Calculated properties

Compound  Symmetry  Case  Functional  Remark  Result
(100) LaScRhSi₂ surface  I-4m2, tetragonal  thickness t = 4.2 Å  DFT (PBEsol)  -  surface formation energy 1.4 J/m²
Li3RuO4  P2/c  F substituting for O (next to 5 Li and 1 Ru), 1 in 16  r²SCAN+D3(BJ)  -  net spin magnetic moment per cell 1 μB; maximum spin magnetic moment on a single atom 1.647 μB
(001) orthorhombic calcium titanate surface  Pnma, orthorhombic  thickness t = 5.3 Å  DFT (PBEsol)  -  IP 6.1 eV
Y₄Ir₄Ga  C2/m, monoclinic  neutral Y monovacancy (V_Y) (6-fold site), pure-element reservoirs, 27-atom supercell  hybrid DFT (HSE06)  doubtful: it includes the strain energy of another functional's geometry  E_form 4.2 eV